Formula & Space group & System & Method & Remark & Result \\
\hline
hydrolysis of the Si–O bond in the SiO2 cluster model Si(OH)3-OSiH3 by H2O in aqueous solution & - & 1 further explicit water, in pure water, associative path & PBE0-D3(BJ)/SMD//B3LYP-D4 & this method missed its lab check & activation free energy at 25 °C (largest rise from the reactants or any earlier minimum) 109.2 kJ/mol; log10 of the Eyring rate constant per bond (s⁻¹) in pure water at 25 °C -6.3 \\
Al1 Rh1 & Pm-3m & one N atom captured by the Al monovacancy, N with 4 Al and 1 Rh neighbors, one Rh leaving its site to form the antisite Rh_Al & PBEsol on rescaled r²SCAN geometries & not checked against measurements & ZPE-uncorrected E_bind(N_i–vacancy) with attraction taken as positive 0.28 eV; Eb(N–vacancy) for interstitial N (positive = bound, incl. r²SCAN ZPE) 0.28 eV \\
Pd in the symmetric tilt Σ3(112)/[1-10] GB of fcc Cu & - & replacing Cu at the most compressed boundary site, coverage of one solute atom per 0.63 nm² & r2SCAN & this method missed its lab check & E_seg relative to a substitutional site in bulk Cu (negative if bound) 0.19 eV \\
amorphous SiOCN with 11 at.% H (Si40O40N18C10H14 model) & - & reaction Si-N + HCl → Si-Cl + H-N of one molecule with one Si-N bond, at one 1.72 Å bond picked as typical, with the attacked Si bonded to 2 O and 2 N, and the leaving N to 3 Si at angles of 122° and 127° to the bond, at the transition state & r²SCAN+rVV10 & the glass is a bond-switching model; the attacked bond doesn't fully break & Bader charge on Si at the site of attack 3.17 e; leaving N Bader charge -2.13 e; net Bader charge on the reacting molecule's Cl -0.62 e; Bader charge on the transferred H atom 0.44 e \\
aqueous cleavage of the Si-O bond of Si(C(CH3)3)(OH)2-OSiH3 (a cluster model of a low-k film or a silane's monolayer) by OH⁻ & - & with 3 extra explicit water molecules and 1 M etchant, via an associative route & ωB97M-V/C-PCM//B3LYP-D4 & this method missed its lab check; the change with temperature is unreliable & log10 of the per-bond transition state theory rate in s⁻¹ at 80 °C in 1 M etchant 2.1 \\
the gas-phase ion-pair formation e⁻ + AlH(OSiH3) → AlH⁺ + SiH3O⁻ + e⁻ & - & - & ωB97M-V//ωB97X-D3(BJ) & not checked against measurements & thermodynamic threshold energy at 0 K 9.16 eV \\
diamond cubic Si & Fd-3m & interstitial Fe & DD-RSH-CAM & a lower state may be missing; a less sure level; not converged with the cell's size; less sure for a partly filled d or f shell; a charge may not be stable; this method missed its lab check & (1+/2+) CTL above the VBM 0.22 eV; (1+/2+) CTL below the CBM 0.87 eV \\
initial complex formed between SiH3N(CH3)2 and HCOOH in the gas phase before protolytic cleavage to SiH3OCHO and HN(CH3)2 & - & 2S+1 = 1 & PW6B95-D3(BJ)//ωB97X-D3(BJ) & not checked against measurements & enthalpy relative to the separated reactants at 298 K -35.1 kJ/mol \\
Hf0.5Zr0.5O2/SiO2/(001) Si heterostructure & - & Si atom (bonded to 3 O at 1.61 to 1.66 Å and 1 Si at 2.51 Å; 1.2 Å from the defect's centre; 2.4 Å into the amorphous SiO2 from the Si/SiO2 interface at the channel's upper face) at an O vacancy (charge 0; 2.2 Å into the amorphous SiO2 from the Si/SiO2 interface at the channel's upper face) in a stack & HSE06 ΔSCF & atoms' shifts narrowly missed their lab check; one small model of the interface; the frozen core made Si's shifts 12% too large in test molecules & ΔEB(Si 2p) relative to the same atom in the defect-free system -0.68 eV \\
reaction Ru(EtCp)* + H* → Ru* + EtCpH* on Ru(10-11) & - & EtCpH: 1-ethylcyclopentadiene & harmonic transition-state theory on RPBE//rev-vdW-DF2 & the saddle is only one stage's, and another may be higher; DFT didn't follow the whole path & log10(kf/s⁻¹) at 200 °C, per site at unit coverages -18.6; log10(kf/s⁻¹) at 300 °C, per site at unit coverages -13.3; log10(kf/s⁻¹) at 400 °C, per site at unit coverages -9.6; log10 of the reverse rate coefficient in s⁻¹ per surface site at 300 °C, for unit coverages of the reacting species -1.6 \\
m-HfO2 & - & interstitial C, charge -1, spin 1/2, about C1 symmetry, nucleus: C with 1 O at 1.43 Å and 3 Hf at 2.17 to 2.51 Å, part of the defect and with the most spin & HSE06 & this charge is never the stable one & isotropic HFCC for ¹³C 42.1 MHz; dipolar ¹³C hyperfine coupling constant T (A∥ = a_iso + 2T) 56.4 MHz; local spin population from Voronoi analysis 0.596 electrons; s-projected spin magnetization within the atom's PAW sphere 0.016 electrons; local p-channel spin population (PAW-sphere projection) 0.300 electrons \\
clean anatase TiO2(101) surface & - & ordered monolayer of the thiol C11H22S (R-SH → RS* + H*, R = undec-10-enyl, H* on a surface anion), areal density 2.58 nm⁻², 1-molecule supercell & r²SCAN+rVV10 on rev-vdW-DF2 geometries & not checked against measurements; protons moved, so the layer isn't quite the equation's product & reaction energy per molecule relative to the uncoated surface and gas-phase molecules (negative = favorable) -1.71 eV \\
perovskite SrHfO3 with 1 Ga for Hf and 1 interstitial H in 8 formula units & - & lowest arrangement found, stress-free, space group P1, pseudocubic axes a ≤ b ≤ c, single domain at 0 K and fixed strain & r²SCAN+rVV10 with PBEsol's Born charges and ε∞ & not checked against measurements & secant permittivity along c between ±1 MV/cm 28.8; dielectric polarization induced by a c-axis bias of 1 MV/cm of the stiffer polarity 2.46 μC cm⁻²; dielectric energy density at 1 MV/cm along the stiffer of the ±c directions 1.23 J/cm³; ΔPc at 1 MV/cm (E ∥ c, softer sense) 2.47 μC cm⁻²; stored energy density W at E = 1 MV/cm (E ∥ c, softer sense) 1.23 J/cm³ \\
non-crystalline InGaZnO4 & - & O atom (neighbours Ga at 1.81 Å (which has 4 O), Zn at 1.95 Å (4 O), In at 2.06 Å (4 O); 2.67 Å from the defect) at an O vacancy (charge +1; the missing O was bonded to 2 In and 1 Zn; nearest metals In at 1.9 Å, In at 1.9 Å, Zn at 2.9 Å, Zn at 3.4 Å and Ga at 3.6 Å) & HSE06 on r²SCAN geometries & a learned potential made the glass; this form is never the stable one in HSE06 & s-projected atomic spin population (PAW sphere) 0.005 electrons; l = 1 projected spin population in the atom's PAW augmentation sphere 0.064 electrons \\
β-Si3N4(0001) surface terminated with 6.0 NH2 and 6.0 NH per nm² & - & band of the antisymmetric N-H stretch of weakly hydrogen-bonded NH2 bonded to Si (one mode per cell) at the reacting site after the step N-H* + SiMe2(NMe2)2 → N-SiMe2(NMe2)* + HNMe2, simulation cell of 1.5 nm² & r²SCAN+rVV10 & the product may have lower forms & mean length of the bonds involved in the stretch 1.009 Å; Cartesian interatomic force constant along the bond 42.6 eV/Å² \\
SiCl2N(C(CH3)(NCH3))(CH3) adsorbed on Ru/Si-terminated CsCl-type RuSi(110) & - & - & r²SCAN+rVV10//rev-vdW-DF2 & the same calculation in rev-vdW-DF2 missed its lab check & formation energy with respect to gaseous CH4, NH3, SiH4, HCl and H2 0.71 eV \\
dissociation of adsorbed CH3N into adsorbed CH3 and N on the Co/Si-terminated CoSi(100) surface & - & - & harmonic transition-state theory on rev-vdW-DF2 & this method missed its lab check on barriers & log10 of the forward rate coefficient in s⁻¹ at 200 °C -2.9; log10 of the forward rate coefficient in s⁻¹ at 300 °C -0.1; log10 of the forward rate coefficient in s⁻¹ at 400 °C 1.9; log10 of the reverse rate coefficient in s⁻¹ per surface site at 300 °C, for unit coverages of the reacting species 2.3 \\
the aqueous cleavage of the Y-O bond of Y(OH)2(H2O)-OSi(OH)3 (a cluster model of a silicate of Y) by HF2⁻ & - & 3 further explicit waters, etchant at 1 mol/L, a path on which the metal first binds the new group & ωB97M-V/SMD//B3LYP-D4 & this method missed its lab check; the change with temperature is unreliable; the metal has fewer neighbors than in many solids, so may react far more easily than its film; the metal may hold too few waters; ωB97M-V's barriers on metals are below measured ones; forms with a further bridge, which can be much lower, were left out & activation free energy at 80 °C (largest rise from the reactants or any earlier minimum) 48.8 kJ/mol; log10 of the per-bond transition state theory rate in s⁻¹ at 80 °C in 1 M etchant 5.6 \\
helium–oxygen neutral-atom pair in isolation & - & most stable electronic state found within the spin-unrestricted approach & scalar-relativistic ωB97M-V & unlike r2SCAN's & net number of unpaired spins at a separation of 1.3 Å 0.00 \\
glassy Al2O3 & - & reaction Al-O + H2O → Al-OH + H-O of one molecule with one Al-O bond, a single typical 1.95 Å bond between the attacked Al (bound to 5 O) and the leaving O (bound to 3 Al, angles to the bond 98° and 121°) & transition-state theory on r²SCAN+rVV10 & not checked against measurements; a learned potential made the glass; other bonds change too; may be several orders of magnitude too high; the search is unsure in glasses with a metal; rough, as the saddle's unstable mode wasn't resolved; includes a lasting rearrangement of the glass; no tunnelling or back reaction & log10 per-bond rate (s⁻¹, equilibrated with 1 bar of gas, 25 °C) -32.0 \\
rhombohedral YOF & R-3m & interstitial Ru & r²SCAN with HSE06 band edges & a lower state may be missing; less sure for a partly filled d or f shell; the host's gap may be too narrow & (1+/2+) CTL above the VBM 3.94 eV; (1+/2+) CTL below the CBM 2.70 eV; (0/1+) CTL above the VBM 4.59 eV; donor ionization energy (0/1+) 2.05 eV; (2-/0) CTL above the VBM 5.52 eV; (2-/0) CTL below the CBM 1.12 eV \\
the gas-phase dissociative electron attachment e⁻ + CH2=CF → CH2C + F⁻ & - & parent molecule: 1-fluorovinyl radical & PBE0-D3(BJ)//ωB97X-D3(BJ) & not checked against measurements & thermodynamic threshold energy at 0 K 0.94 eV \\
C14 MoBe2 & P63/mmc & r2SCAN structure & HSE06 + Boltzmann transport with a constant mean free path & the same calculation in r2SCAN missed its lab check; the mean Hall coefficient's sign depends on the scattering that is assumed & ordinary Hall effect (OHE) coefficient in a weak a-axis magnetic field at 295 K (negative for electrons) 1.43 ×10⁻¹⁰ m³/C; low-field ordinary Hall coefficient RH at 295 K for B ∥ c 3.01 ×10⁻¹⁰ m³/C; directionally averaged low-field Hall coefficient R0 at T = 295 K 1.96 ×10⁻¹⁰ m³/C \\
aqueous [Sn(OH)3(H2O)3]⁺ & - & octahedral, singlet & B3LYP-D4/C-PCM with no outer waters & - & O-H bond distance (most positive H) 0.975 Å; zero point energy EZP 296.8 kJ/mol; co-ordination number of the tin centre 6 \\
N on O's site in amorphous In-Ga oxide (In:Ga = 1:5) & - & at an O site originally bonded to Ga at 1.84 Å, Ga at 1.90 Å, Ga at 1.98 Å, Fermi level at the conduction band minimum, against ½N2 and ½O2 & r2SCAN & a learned potential made the glass; not checked against measurements, and a related check on crystals missed; one site in one model & formation energy of the defect in the +1 charge state 5.37 eV \\
clean NiAl(110) & - & F atom (bonded to W, and to Al of the surface; F-W 2.18 Å, F-surface Al 1.80 Å; one of 2 alike) of intact adsorbed WF6, surface coverage 1.08 nm⁻² & RPBE ΔSCF on r²SCAN+rVV10 geometries & its lab check passed, but had no case like this; partly dissociated, with a bond stretched by over 18%; may be in another magnetic state; at best metastable, as a reacted form is lower & F 1s XPS peak position on a Fermi-referenced binding-energy scale calibrated with one measured line 684.83 eV \\
individual H atom on the (111) surface of Pt & - & - & r²SCAN+rVV10 & this method missed its lab check on barriers; the program warned about an electronic state & lowest hopping diffusion barrier 0.089 eV \\
rearranged form of bare C54-TiSi2(001), after adsorbing 11.5 H per nm² & - & reaction H(g) → H(surface), 1.57 nm² cell & rev-vdW-DF2//r²SCAN+rVV10 & not checked against measurements; a rebuilt layer, which a real surface needn't reach & mean differential reaction energy over the range from zero to this coverage -2.59 eV \\
O_i in a-In-Zn-O (In:Zn = 1:2) & - & - & HSE06 (relaxed in HSE06) & a learned potential made the glass; not checked against measurements, and a related check on crystals missed & spread (1σ) of the 0/-2 defect transition level over sites 0.25 eV; spread (1σ) of the 0/-1 defect transition level over sites 0.33 eV; spread (1σ) of the -1/-2 defect transition level over sites 0.34 eV; site-to-site spread (1σ) in the (0/-2) defect level position above Ev 0.23 eV; site-to-site spread (1σ) in the (0/-1) defect level position above Ev 0.31 eV; site-to-site spread (1σ) in the (-1/-2) defect level position above Ev 0.33 eV \\
vacancy-compensated Ti-doped zinc-blende Al0.67Sc0.33N (Ti on 18.8% and vacancies on 6.25% of cation sites) & - & stress-free, Al20Sc16Ti9N48 SQS supercell, one configuration & LDA & not checked against measurements & cell parameter a 4.528 Å \\
the gas-phase reaction Hf(CH3)2Cp2 + cyclo[NHSiH2NHSiH2] → Hf(cyclo[NSiH2NHSiH2])(CH3)Cp2 + CH4 & - & second reactant: a molecular model of a silazane ring of two Si; surface modeled: silicon nitride & PW6B95-D3(BJ)//ωB97X-D3(BJ) & not checked against measurements; a structure keeps a stray imaginary mode & ΔHr(T = 298 K) -146.5 kJ/mol \\
the reaction C2H4* + O* → CH2CH* + OH* on Ir(111) & - & - & rev-vdW-DF2 & - & breaking C-H bond distance at the TS 1.37 Å; H···O distance in the TS geometry (bond making) 1.24 Å; modulus of the imaginary harmonic frequency of the transition structure on a rigid slab 1464 1/cm; Q_ads^TS (Bader, net) -0.69 e; ΔZPE‡ (forward) -0.17 eV \\